Calculated properties

crystal & system & theory & remark & minimum migration barrier over directions, relative to the bulk value [eV] & migration barrier in the easiest direction minus the bulk's, plus the segregation energy [eV] \\
\hline
diffusion of the interstitial F along the coherent interface of C54 TiSi2(001) with O-terminated α-quartz SiO2(0001) & matched at 1:1 surface cells, rotated by 0.1°, SiO2 strained by -2.9% and -3.4%, with a the shortest axis and c the longest & RPBE & the same calculation in r2SCAN missed its lab check; an idealized interface; some host atoms leave their sites in the lowest form & 1.41 & -2.27 \\